Computed values

Crystal  Case  Method  Remark  Oxygen K-edge XAS onset (0.25 Mb cross-section threshold) [eV]  Centre of gravity of the oxygen K-edge X-ray absorption spectrum over 528–548 eV [eV]  O K-edge XAS peak position (1st of 2 peaks) [eV]  Energy of the 2nd of 2 peaks in the O K-edge XANES [eV]
low-density a-InGaZnO4 model with ρ = 4.75 g·cm⁻³  O atom (neighbours Zn at 1.86 Å (which has 3 O), Ga at 1.93 Å (4 O), Ga at 1.98 Å (5 O); 3.73 Å from the defect) at an O vacancy (charge +2; the missing O was bonded to 2 In and 1 Zn; nearest metals In at 2.5 Å, Zn at 2.6 Å, In at 2.7 Å, Ga at 3.3 Å and Ga at 3.6 Å), smeared by 1 eV, energy axis anchored to the peak position measured for ZnO  LAK with a full core hole on r2SCAN geometries  such values missed their lab check; a learned potential made the glass; the structure isn't a minimum in HSE06; includes a lasting rearrangement of the glass  531.60  538.47  534.5  541.0